compound & symmetry & case & method & result \\
\hline
Na2HgF6 & Pnnm & (102) surface & r²SCAN & surface energy 0.25 J/m^2 \\
InSb3Se6 & P21/m & - & r2SCAN+rVV10 & atomic volume 27.6 Å³ per atom \\
Ba2Ni(OH)6 & P21/c & - & derived from displacements and Berry phases for the dielectric response (r2SCAN+U) & frequency of the softest polar mode 85 cm^-1 \\
La3InS6 & R-3 & - & DD-RSH-CAM with spin-orbit coupling & computed band gap Eg 3.31 eV \\